Computed values

When tetragonal TlYTe4 (P4/nbm, #125) is calculated with r2SCAN+rVV10, the magnetic moment per atom is 0.00 Bohr magnetons per atom.
We ran PBEsol on CaCeUO6 (P3m1) and found that its magnetic moment per atom is 0.00 Bohr magnetons per atom.
We ran r2SCAN on tetragonal BaIrGa (P4/nmm, #129) and found that its magnetic moment per atom is 0.00 Bohr magnetons per atom.
We ran PBE on orthorhombic In2CrGeO8 (Amm2, #38) and found that its magnetic moment per atom is 0.00 Bohr magnetons per atom.
We ran r2SCAN on cubic Rh2CuGe (Fm-3m, #225) and found that its magnetic moment per atom is 0.00 Bohr magnetons per atom.
We ran r2SCAN on trigonal ScIr4In4 (P-3m1, #164) and found that its magnetic moment per atom is 0.00 Bohr magnetons per atom.
When tetragonal Pd6InPo (P4/mmm, #123) is calculated with r2SCAN, the magnetic moment per atom is 0.00 Bohr magnetons per atom.
When tetragonal CsLaRh4Ge4 (P4/mmm, #123) is calculated with r2SCAN, the magnetic moment per atom is 0.00 Bohr magnetons per atom.
We ran r2SCAN on tetragonal Rh2CdGe (P4/mmm, #123) and found that its magnetic moment per atom is 0.00 Bohr magnetons per atom.
We ran r2SCAN on KNaSO4 (P-3m1) and found that its magnetic moment per atom is 0.00 Bohr magnetons per atom.
When cubic Ca6GaBiO2 (Fm-3m, #225) is calculated with r2SCAN, the magnetic moment per atom is 0.00 Bohr magnetons per atom.
We ran r2SCAN on LiZnPS4 (I-4) and found that its magnetic moment per atom is 0.00 Bohr magnetons per atom.
When ZrWRu2P2 (P21/m) is calculated with r2SCAN (remark: the magnetic order is undecided), the magnetic moment per atom is 0.06 Bohr magnetons per atom.
We ran r2SCAN on hexagonal Sc6Pt2Be (P-62m, #189) and found that its magnetic moment per atom is 0.00 Bohr magnetons per atom.
We ran PBE on orthorhombic ZrHgCd2 (Cmcm, #63) and found that its magnetic moment per atom is 0.00 Bohr magnetons per atom.
We ran PBE on tetragonal VCr (P4/nmm, #129) and found that its magnetic moment per atom is 0.00 Bohr magnetons per atom.
We ran r2SCAN+rVV10 on monoclinic K2BeO2 (P21/c, #14) and found that its magnetic moment per atom is 0.00 Bohr magnetons per atom.
When cubic CsLiWO4 (lithium cesium tungstate) (F-43m, #216) is calculated with r2SCAN, the magnetic moment per atom is 0.00 Bohr magnetons per atom.
We ran r2SCAN on orthorhombic K2CuF4 (potassium tetrafluorocuprate(II)) (Cmce, #64) (remark: the magnetic order is undecided) and found that its magnetic moment per atom is 0.14 Bohr magnetons per atom.
When wurtz-kesterite Cu2ZnGeO4 is calculated with HSE06+D3, the magnetic moment per atom is 0.00 Bohr magnetons per atom.
When hexagonal Ni2Si (dinickel silicide) (P-62m, #189) is calculated with r2SCAN, the magnetic moment per atom is 0.00 Bohr magnetons per atom.
When triclinic BiCuW2O8 (P-1, #2) is calculated with r2SCAN+rVV10, the magnetic moment per atom is 0.00 Bohr magnetons per atom.
When half-Heusler LuPdSb is calculated with r2SCAN, the magnetic moment per atom is 0.00 Bohr magnetons per atom.
We ran r2SCAN on K2Tc3Se6 (C2/c) and found that its magnetic moment per atom is 0.00 Bohr magnetons per atom.